Computed values

At the transition-state theory on HSE06-D3(BJ)//r²SCAN+rVV10 level, the reaction OH* + Hhfac → hfac* + H2O (Hhfac = hexafluoroacetylacetone (enol)) on amorphous SiO₂ surface with an OH density of 4.1 nm⁻² (A = 1.45 nm², P = 10 Pa) (remark: r2SCAN+rVV10 missed its lab check on sticking probabilities; one patch of a glass that a learned potential made; the slab has a lower form) shows an E_a(from adsorbed state, 250 °C) in the Arrhenius rate law of 1.17 eV, a log10[k(250 °C)/s⁻¹] for the adsorbed precursor state reacting of -0.6, a log10 of the reverse rate constant in s⁻¹ at 250 °C of 3.6 and a log10 of the reaction probability at 250 °C of -12.0.